Simulation summary

bimolecular gas-phase abstraction step CH3 + SiCl(CH3)3 → CH3Cl + Si(CH3)3; PW6B95-D3(BJ)//ωB97X-D3(BJ) (remark: the same calculation in ωB97M-V missed its lab check on activation energies); doublet TS enthalpy relative to isolated reactants (T = 298 K) 147.1 kJ mol⁻¹
initially clean W(110) after adsorption of 7.1 N atoms per nm², surface unit cell of 0.85 nm²; r2SCAN+rVV10 (remark: from a provisional projection); avg. ICOHP (W–W back bonds, intact), before modification, surface W binding 2 added N -2.60 eV; mean ICOHP of the intact W–W back bonds after modification, for surface W bonded to 2 added N -2.01 eV
oxygen interstitial close to the amorphous Al2O3/amorphous InGaZn4O7 interface, on the a-InGaZn4O7 side, 6.4 Å from interface 2, bonds to In: 3 at charge 0, 3 at charge -2; DFT-HSE06 (remark: one site in one model; includes a wider rearrangement of the stack; the defect moves or rebonds away from this site; not converged with the cell's size; its depth differs with its charge; this method missed its lab check); defect effective U parameter centered on charge state -1 -0.74 eV
adsorbed SiH2I on Si-terminated NbSi2(10-12) carrying 9.1 pre-adsorbed Cl per nm², 1.53 nm² surface supercell; r2SCAN+rVV10//rev-vdW-DF2 (remark: the same calculation in rev-vdW-DF2 missed its lab check on clean surfaces; the surface itself rearranges; the layer rearranges into a higher form than its reference, and a lower one may exist; a bond is so stretched that an adsorbate may be little more than its pieces; the layer has a lower arrangement that the search missed; the search may have missed a lower arrangement of the layer; may include a further rebuilding of the surface; the clean surface was searched harder than the layer); shift in adsorption energy vs. the clean surface (positive if weaker) 1.19 eV